## HfO2 (Pca21), vanadium (V, which isn't a vacancy) on Hf's site
G₀W₀@r²SCAN + r²SCAN relaxation energies results
remark: less sure for a partly filled d or f shell; the host's gap may be too narrow; not converged with the cell's size; not checked against measurements
transition level above valence band (+1/0): 2.06 eV

## Si, substitutional silver impurity, most favourable atomic arrangement for each defect charge
DD-r²SCAN results
remark: the spin is unsure
transition level above valence band (-1/-2): 1.10 eV
pressure coefficient of the transition level's height above the valence band (-1/-2): 5 meV/GPa
pressure coefficient of the transition level's depth below the conduction band (-1/-2): -22 meV/GPa

## β-SiC, lanthanum-for-carbon substitution
hybrid DFT (HSE06) results
remark: a less sure level; less sure for a partly filled d or f shell; a charge may not be stable; an unsure finite-size correction; not checked against measurements
transition level above valence band (+5/+4): 0.04 eV
transition level below conduction band (+5/+4): 2.19 eV